DFT results

- h-boron nitride, interstitial H atom complexed with a substitutional Mg impurity at the B site, at the measured lattice, charge +1, spin 1/2, about C1 symmetry, nucleus: N with 3 B at 1.44 to 1.45 Å, 2.42 Å from the atom with the most spin: HSE06 Np↑ − Np↓ in the atom's PAW sphere 0.031 electrons
- wurtzite AlN (P63mc), Ti on Al's site next to Y on Al's site, charge 0, spin 1/2, about Cs symmetry, nucleus: N with 2 Al at 1.84 Å, 1 Ti at 2.01 Å and 1 Y at 2.16 Å, 2.01 Å from the atom with the most spin: HSE06 Np↑ − Np↓ in the atom's PAW sphere 0.007 electrons